Calculated properties

## elementary step CH3CH2CHC* → CH3CHCHC* + H* on the Ru/Si-terminated (110) surface of RuSi in the CsCl structure type
rev-vdW-DF2 results
remark: not checked against measurements
surface reaction energy ΔE, each adsorbate in its own cell: 0.29 eV

## amorphous SiO2 with 4.1 OH per nm², reaction [C2H3O2]* + Hf(NEtMe)4 → NEtMe* + [C2H3O2]Hf(NEtMe)3 (Hf(NEtMe)4 = tetrakis(ethylmethylamido)hafnium) at a full inhibitor layer of acetic acid (bound by AcOH + OH* → C2H3O2* + H2O; 3.4 per nm²), less one molecule per cell,, 1.45 nm² cell
optB88-vdW//r²SCAN+rVV10 results
remark: not checked against measurements; one patch of a glass that a learned potential made; the slab has a lower form
reaction energy from the separated reactants to the adsorbed products: -1.87 eV
reaction energy between isolated reactants and isolated products: -0.76 eV

## bare Mo(110) slab, reaction Mo(NtBu)2(NMe2)2 → Mo(NtBu)2(NMe2)* + NMe2* (Mo(NtBu)2(NMe2)2 = bis(tert-butylimido)bis(dimethylamido)molybdenum) at a full inhibitor layer of 3-hexyne (bound by hexyne → C6H9* + ½ H2; 3.3 per nm²), less one molecule per cell,, supercell area of 1.54 nm²
r²SCAN+rVV10 results
remark: not checked against measurements; a product has no bond to the surface, and might desorb
reaction energy from the separated reactants to the adsorbed products: -0.24 eV

## Si(111) with one H bonded to every outermost Si atom, etch step (*Si)GeF3 + F(g) → *Si• + GeF4(g) (F• breaking the last Ge-Si back bond, from the Ge side), cell area 1.15 nm²
r²SCAN+rVV10 results
remark: not checked against measurements
ΔE (separated reactants → separated products): -2.20 eV

## decomposition CH2OH* → CHOH* + H* over Ni-terminated δ-Ni2Si(100), indexed with b < a < c
r²SCAN+rVV10//rev-vdW-DF2 results
remark: not checked against measurements
surface reaction energy ΔE, each adsorbate in its own cell: 0.35 eV

## β-Si3N4(0001) slab carrying 6.0 OH and 6.0 NH surface groups per nm², reaction O-H* + Hf(NEtMe)4 → O-Hf(NEtMe)3* + HNEtMe (Hf(NEtMe)4 = tetrakis(ethylmethylamido)hafnium), supercell area of 1.50 nm²
rev-vdW-DF2//r²SCAN+rVV10 results
remark: not checked against measurements; the slab has a lower form
reaction energy from the separated reactants to the adsorbed products: -1.53 eV
reaction energy between isolated reactants and isolated products: -1.50 eV
gaseous product desorption energy: 0.02 eV

## Ir(CH2CHCH2)3 + H → Ir(CH2CHCH2)2 + CH3CHCH2 reaction with all species adsorbed on Ir(111)
optB88-vdW//rev-vdW-DF2 results
remark: this method puts whole depositions too far uphill
surface reaction energy ΔE, each adsorbate in its own cell: -2.74 eV

## reaction Si2H6* → 2 SiH3* on Sc/Si-terminated ScSi(010) (axes c < a < b)
r²SCAN+rVV10//rev-vdW-DF2 results
remark: not checked against measurements
surface reaction energy ΔE, each adsorbate in its own cell: -0.23 eV

## reaction AlH(acac)* → Al(acac)* + H* on Al/Rh-terminated RhAl(110), acac: acetylacetonate
r²SCAN+rVV10//rev-vdW-DF2 results
remark: this method puts whole depositions too far uphill
surface reaction energy ΔE, each adsorbate in its own cell: 0.00 eV

## decomposition of adsorbed Zn(C2H5)2F to adsorbed Zn(C2H5)F and adsorbed C2H5 on the W(110) surface
rev-vdW-DF2 results
remark: this method puts whole depositions too far uphill; an adsorbate has partly split
surface reaction energy ΔE, each adsorbate in its own cell: -0.86 eV

## decomposition of chemisorbed or physisorbed SiH3I to surface-bound SiH3 and I on Ni/Si-terminated NiSi(111)
RPBE//rev-vdW-DF2 results
remark: not checked against measurements
surface reaction energy ΔE, each adsorbate in its own cell: -1.34 eV

## bare Ru(0001), reaction [C4H10O3P]* + HfI4 → I* + [C4H10O3P]HfI3* at a full inhibitor layer of butylphosphonic acid (bound by BuPO3H2 → PC4H10O3* + ½ H2; 5.7 per nm²), less one molecule per cell,, 1.57 nm² cell
r²SCAN+rVV10 results
remark: not checked against measurements; a chelated product may be lower; the reference layer relaxed to a lower form
reaction energy from the separated reactants to the adsorbed products: -1.76 eV

## dissociation of adsorbed CH2NH2 into adsorbed CH2 and NH2 on the Si-terminated NiSi2(111) surface
r²SCAN+rVV10//rev-vdW-DF2 results
remark: not checked against measurements
surface reaction energy ΔE, each adsorbate in its own cell: -0.34 eV

## Cu2O(100) with 5.6 bridging OH/nm² (model of native copper oxide), reaction O-H* + CoCp(CO)2 → O-Co(CO)2* + CpH (CoCp(CO)2 = dicarbonyl(cyclopentadienyl)cobalt), supercell area of 1.43 nm²
rev-vdW-DF2//r²SCAN+rVV10 results
remark: not checked against measurements
reaction energy from the separated reactants to the adsorbed products: 0.45 eV
annealed-surface reaction energy, separated reactants to separated products: 0.76 eV

## scission of SiH2I* into SiHI* and H* on the (011) face of IrSi terminated by Si (axes b < a < c)
optB88-vdW//rev-vdW-DF2 results
remark: not checked against measurements
surface reaction energy ΔE, each adsorbate in its own cell: -0.22 eV

## AlN(0001), with NH2 on three in four of the top Al atoms and NH3 on the rest, reaction NH2* + EtOH → OEt* + NH3 (EtOH = ethanol), 1.00 nm² cell
optB88-vdW//r²SCAN+rVV10 results
remark: not checked against measurements; the polar slab has an unscreened field
reaction energy between isolated reactants and isolated products: -0.64 eV

## OH-covered a-HfO2 with 6.7 OH nm⁻², reaction O-H* + O-Hf(NMe2)3* → (O)2Hf(NMe2)2* + HNMe2 (later ligand exchange; following O-H* + Hf(NMe2)4 → O-Hf(NMe2)3* + HNMe2; the grafted Hf is bonded to one O and one OH of the surface), surface supercell of 1.19 nm²
ωB97M-V//r²SCAN+rVV10 results
remark: not checked against measurements; one patch of a glass that a learned potential made
ΔE to the non-interacting products (reaction energy): -0.15 eV
overall reaction energy to separated products, best site found: -0.21 eV
E_rxn, adsorbed final state, no desorption: -0.85 eV
ΔE_des of the gaseous product: 0.70 eV

## bare Ta(110), reaction MoCl5 → MoCl4* + Cl*, 1.23 nm² cell
RPBE//r²SCAN+rVV10 results
remark: not checked against measurements; the path is probably at a poor site
reaction energy from the separated reactants to the adsorbed products: -5.52 eV

## Re(0001) bearing 3.8 terrace Cl per nm², etch step *ReCl3 + *Cl → ReCl4(g) (the Re is an adatom, and takes Cl from the terrace), cell area 1.05 nm²
rev-vdW-DF2//r²SCAN+rVV10 results
remark: not checked against measurements; the open-shell product is less sure
ΔEr for forming the separated products: 5.49 eV
E_des of the product from its lowest-energy adsorbed state found: 5.20 eV

## bare Cu(111), reaction [Cl]* + Hf(NMe2)4 → NMe2* + [Cl]Hf(NMe2)3 (Hf(NMe2)4 = tetrakis(dimethylamido)hafnium) at a full inhibitor layer of trichloro(propyl)silane (bound by Si(nPr)Cl3 → SiC3H7Cl2* + Cl*; 2.0 per nm²), 1.48 nm² cell
optB88-vdW//r²SCAN+rVV10 results
remark: not checked against measurements; the separated products may be too high
reaction energy between isolated reactants and isolated products: -0.22 eV

## TiN(111):NH (one NH in each N site of the next layer to grow), reaction N-H* + SiMe3(NMe2) → N-SiMe3* + HNMe2 (SiMe3(NMe2) = (dimethylamino)trimethylsilane), supercell area of 0.93 nm²
rev-vdW-DF2//r²SCAN+rVV10 results
remark: not checked against measurements
reaction energy from the separated reactants to the adsorbed products: -0.69 eV
reaction energy between isolated reactants and isolated products: -0.27 eV
gaseous product desorption energy: 0.42 eV

## the reaction TiCl4* + AlH3* → AlH3Cl* + TiCl3* on Al-terminated Al3Ti(110)
optB88-vdW//rev-vdW-DF2 results
remark: this method puts whole depositions too far uphill
surface reaction energy ΔE, each adsorbate in its own cell: 0.29 eV

## decomposition of surface-bound Si2Cl6 to 2 surface-bound SiCl3 fragments on cobalt/silicon-terminated CoSi(100)
RPBE//rev-vdW-DF2 results
remark: not checked against measurements
surface reaction energy ΔE, each adsorbate in its own cell: -1.46 eV

## decomposition of chemisorbed or physisorbed CH3OH to surface-bound CH2OH and H on Al/Ni-terminated NiAl(110)
rev-vdW-DF2 results
remark: not checked against measurements
surface reaction energy ΔE, each adsorbate in its own cell: 0.53 eV